c-Si, antimony substitutional next to a tellurium substitutional, M_tot = 0 μ_B at q = +3, M_tot = 1 μ_B at q = +2 by r2SCAN meta-GGA (remark: the pair isn't bound at some charges; one charge would lose its carrier to a band; this method missed its lab check) -> triple donor level (3+/2+) above Ev -0.18 eV, triple donor level (3+/2+) below Ec 0.96 eV
orthorhombic SrBi₂Ta₂O₉ (space group Cmc2₁, orthorhombic), tantalum-site platinum by r2SCAN with HSE06 band edges (remark: spin-orbit coupling matters here, and is left out; less sure for a partly filled d or f shell; a charge may not be stable; the host's gap is unsure) -> donor level (+/0) above Ev 1.04 eV, donor level (+/0) below Ec 2.73 eV, acceptor level (0/−) above Ev 1.22 eV, acceptor level (0/−) below Ec 2.55 eV
Pt_S in free-standing monolayer 1T-SnS₂ by rev-vdW-DF2 (remark: one charge is never the lowest in HSE06 (negative U); such values missed their lab check) -> double donor level (2+/+) above Ev 0.46 eV, double donor level (2+/+) below Ec 1.02 eV, absolute (+2/+1) transition level (vacuum level = 0) -6.48 eV, donor level (+/0) above Ev -0.01 eV, donor level (+/0) below Ec 1.49 eV, absolute (+1/0) transition level (vacuum level = 0) -6.95 eV
BN (space group F-43m), vanadium (V, which isn't a vacancy) on B's site, net spin 2 μB at charge 0 and 3 μB at charge -1 by r2SCAN meta-GGA (remark: this method missed its lab check) -> acceptor level (0/−) above Ev 4.89 eV, acceptor level (0/−) below Ec 0.11 eV
cubic Y2O3 (space group Ia-3), Fe on Y's site, on the Y site with 6 O neighbours at a mean 2.28 Å, net spin 3 μB at charge +2 and 4 μB at charge +1 by HSE06 hybrid DFT -> double donor level (2+/+) above Ev 0.59 eV, double donor level (2+/+) below Ec 5.07 eV
2H-AlN, nitrogen self-interstitial, M_tot = 0 μ_B at q = +3, M_tot = 1 μ_B at q = +2 by HISS (remark: this method missed its lab check) -> triple donor level (3+/2+) above Ev 0.44 eV, triple donor level (3+/2+) below Ec 6.18 eV
MgZnSe₂ (space group P4̄m2, tetragonal), oxygen interstitial, ordered phase of the alloy by G0W0@r2SCAN + r2SCAN+rVV10 relaxation energies (remark: a lower state may be missing; the host's gap may be too narrow; not converged with the cell's size; not checked against measurements) -> donor level (+/0) above Ev 0.27 eV, transition level (0/2−) above Ev 2.19 eV
GaAlSb₂ (space group P4̄m2, tetragonal), gallium-site tantalum, ordered phase of the alloy by DD-RSH-CAM (remark: spin-orbit coupling matters here, and is left out; less sure for a partly filled d or f shell) -> donor level (+/0) above Ev 0.18 eV, donor level (+/0) below Ec 0.98 eV
zinc-blende InP (space group F4̄3m, cubic), indium-site technetium, M_tot = 1 μ_B at q = +1, M_tot = 0 μ_B at q = 0 by DD-r2SCAN -> donor level (+/0) above Ev 0.47 eV, donor level (+/0) below Ec 1.01 eV
HfZrO₄ (space group P2₁, monoclinic), hafnium-site potassium, ordered phase of the alloy by DD-RSH-CAM -> double donor level (2+/+) above Ev 1.44 eV, double donor level (2+/+) below Ec 5.28 eV, transition level (+/−) above Ev 2.00 eV, transition level (+/−) below Ec 4.72 eV, transition level (−/3−) above Ev 2.34 eV, transition level (−/3−) below Ec 4.38 eV
alpha-quartz SiO2 (space group P3221), F on O's site next to a vacancy of O, net spin 1 μB at charge 0 and 0 μB at charge -1, in a metastable form at charge 0 by HSE06 hybrid DFT (remark: it has rearranged away from the named sites) -> acceptor level (0/−) above Ev 4.31 eV, acceptor level (0/−) below Ec 3.51 eV
GaAl₃P₄ (space group P4̄3m, cubic), gallium-site bismuth, ordered phase of the alloy by r2SCAN with HSE06 band edges (remark: spin-orbit coupling matters here, and is left out) -> double donor level (2+/+) above Ev 0.57 eV, double donor level (2+/+) below Ec 1.73 eV, donor level (+/0) above Ev 1.18 eV, donor level (+/0) below Ec 1.12 eV
Pt_S in free-standing monolayer 1T-HfS₂ by r2SCAN+rVV10 + SOC (remark: the same atoms are lower as another defect; an unsure charge correction; such values missed their lab check) -> transition level (2+/0) above Ev -0.32 eV, transition level (2+/0) below Ec 1.88 eV, absolute (+2/0) transition level (vacuum level = 0) -6.96 eV
monoclinic HfO₂ (space group P2₁/c, monoclinic), oxygen-site carbon next to a missing oxygen atom, O sites: CN = 4 to Hf, d_avg = 2.20 Å, and CN = 3 to Hf, d_avg = 2.08 Å, M = 0 μB (q = +2), 1 μB (q = +1), metastable at q = +1 by DD-r2SCAN (remark: it has rearranged away from the named sites; one charge is never the lowest (negative U)) -> double donor level (2+/+) above Ev 4.92 eV, double donor level (2+/+) below Ec 1.66 eV
zinc-blende CdTe (space group F4̄3m, cubic), cadmium-site osmium, M_tot = 0 μ_B at q = +2, M_tot = 1 μ_B at q = +1 by HISS (remark: this method missed its lab check) -> double donor level (2+/+) above Ev 0.43 eV, double donor level (2+/+) below Ec 1.42 eV
tetragonal PbTiO₃, titanium-site manganese by r2SCAN with HSE06 band edges (remark: not converged with the cell's size; less sure for a partly filled d or f shell; a charge may not be stable; the host's gap is unsure; this method missed its lab check) -> donor level (+/0) above Ev 0.04 eV, donor level (+/0) below Ec 3.02 eV